Compound, Symmetry, Case, Method, Remark, Result, experiment
hexagonal Co3Si, P6_3/mmc, -, mBEEF, -, average DOS within approximately ±0.4 eV of the Fermi level 0.848 states/eV per atom, -
rhombohedral Sr3Ni3Ga4, R3m, -, PET-OMat-S (machine-learned potential), -, compression modulus 56 GPa, -
monoclinic ScAlN2, P2/m, -, DFT-PBEsol, -, calculated widest DOS gap near the Fermi level EF 0.667 eV; calculated HOMO-LUMO energy gap ΔEHL 0.667 eV, -
tetragonal ScMn4Al8, I4/mmm, -, hybrid DFT (HSE06), -, average DOS within approximately ±0.4 eV of the Fermi level 0.333 states/eV per atom, -
RuCoSi2, P21, -, DFT-PBEsol, -, cell parameter a 4.561 angstrom; b 4.560 angstrom; unit-cell edge length c 4.567 angstrom; mass per unit volume 7.559 g/cm³; mean distance to the closest neighbouring atom 2.324 angstrom; conventional unit cell angle β 90.20 degrees, -
orthorhombic Sr3CaS4, Cmmm, -, vdW-DF-C09, -, calculated widest DOS gap near the Fermi level EF 2.379 eV; calculated HOMO-LUMO energy gap ΔEHL 2.379 eV, -
TiMo3, Cmmm, "(010) surface, 11.2 Å film", DFT (LDA), -, vacuum work function 5.0 eV, -
MgV2O4, I41/amd, "Al substituting for Mg, 1 in 4", DFT (r2SCAN), not the ground state, average DOS within approximately ±0.4 eV of the Fermi level 0.388 states/eV per atom; electron spin polarization in an energy window around EF 99.88 %; total magnetization of the cell 17 μB; maximum local spin moment 1.736 μB, -
orthorhombic Ba3SrSb4O14, Amm2, -, MACE-MPA-0 (machine-learned potential), -, enthalpy of formation -2.1 eV atom⁻¹, -
(001) orthorhombic Mg5MnPt6 surface, Immm, thickness t = 12.4 Å, DFT-PBEsol, doubtful, average DOS within approximately ±0.2 eV of the Fermi level 0.386 states/eV per atom; electron spin polarization in an energy window around EF -10.24 %, -
monoclinic Ge5Si11, Cm, -, hybrid DFT (HSE06), -, calculated widest DOS gap near the Fermi level EF 1.086 eV; calculated HOMO-LUMO energy gap ΔEHL 1.086 eV, -
hexagonal SrAs, P-6m2, -, DFT (LDA), doubtful, average DOS within approximately ±0.2 eV of the Fermi level 0.071 states/eV per atom, -
triclinic RbSb2Se4, P-1, -, DFT-PBEsol, doubtful: it relaxed to a cell whose proportions differ from the given one's by over 8%, mean atomic volume 29 Å^3/atom, -
BaPdAs, P-6m2, "(11-20) surface, 6.5 Å film", r²SCAN+SOC, -, E_surf 0.9 J/m2, -
(110) tetragonal CsBr2 surface, I4/mmm, thickness t = 13.8 Å, WC, -, E_surf 0.1 J/m2, -
gamma-TeO2, P212121, "Se substituting for O (next to 1 Te), 1 in 16", hybrid DFT (HSE06), -, substitutional energy 2.3 eV, -
trigonal TiWN2, P3m1, "neutral N vacancy (V_N) (next to 4 Ti), 32-atom supercell, elemental reference states", hybrid DFT (HSE06), doubtful: it includes the strain energy of another functional's geometry, E_f 3.2 eV, -
cubic Fe15Co, Pm-3m, "neutral Fe vacancy (V_Fe) (site 4 of 4), 32 atoms per supercell", DFT-PBEsol, -, average DOS within approximately ±0.4 eV of the Fermi level 0.990 states/eV per atom; electron spin polarization in an energy window around EF 21.83 %; total magnetization of the cell 66.75 μB; maximum local spin moment 2.319 μB, -
(110) tetragonal Fe4Ge surface, I4/m, thickness t = 8.7 Å, DFT-PBEsol, -, mean distance to the closest neighbouring atom 2.400 angstrom; z_max − z_min of the slab's atomic positions 7.775 angstrom; min. internuclear distance 2.346 angstrom, -
triclinic ZrCu2Zn10, P-1, "substitutional Cd impurity at the Zn site (Cd_Zn) (10-fold site), on 1 of 20 sublattice sites", SOGGA, -, average DOS within approximately ±0.4 eV of the Fermi level 0.299 states/eV per atom, -
(11-20) MAX-phase Ti2GaC surface, -, thickness t = 6.1 Å, DFT-PBEsol, -, E_surf 2.6 J/m2, -
rhombohedral InNiO3, R3c, -, PBEsol+U, -, net magnetic moment μ 0.2 μ_B/atom, -
MgBe2Se3, Cc, "(010) surface, 17.3 Å film", HSEsol, doubtful: it includes the strain energy of another functional's geometry, E_surf 0.5 J/m2, -
Ca2Nb2O7, C2/m, "(110) surface, 16.4 Å film", DFT (r2SCAN), -, E_surf 0.8 J/m2, -
tetragonal Ru2CoNi2Al5, P4/mmm, -, DFT (r2SCAN), -, electron spin polarization in an energy window around EF 7.76 %; maximum local spin moment 0.705 μB, -
MgWO4, C2/c, "sheet, 1 layer", rev-vdW-DF2, -, calculated band gap Eg 4.0 eV, "bulk MgWO4 (wolframite, P2/c): band gap = 4.06 eV (direct, optical absorption)"
(10-10) hexagonal BaAu5 surface, P6/mmm, thickness t = 8.0 Å, rev-vdW-DF2, -, average DOS within approximately ±0.2 eV of the Fermi level 0.651 states/eV per atom, -
(010) monoclinic CaAg2ZnF8 surface, C2/m, thickness t = 10.3 Å, DFT (r2SCAN), -, E_surf 0.4 J/m2, -
(100) tetragonal ScZr2Ni2 surface, P4/mbm, thickness t = 10.9 Å, DFT (r2SCAN), -, vacuum work function 3.9 eV, -
Co4AlB, I422, -, OFR2, doubtful: it includes the strain energy of another functional's geometry, alloy formation enthalpy from the I4/mcm parent compounds Co2B and Co2Al 122.6 meV per atom, -
cubic CaPt4Ag, F-43m, "neutral Ag-on-Pt antisite (Ag_Pt), 24 atoms per supercell", rev-vdW-DF2, -, average DOS within approximately ±0.4 eV of the Fermi level 0.554 states/eV per atom, -
orthorhombic Al2PAs, C222, "substitutional Te impurity at the As site (Te_As) (site 1 of 2), on 1 of 12 sublattice sites", r²SCAN+SOC, doubtful: it includes the strain energy of another functional's geometry, substitutional energy 1.3 eV, -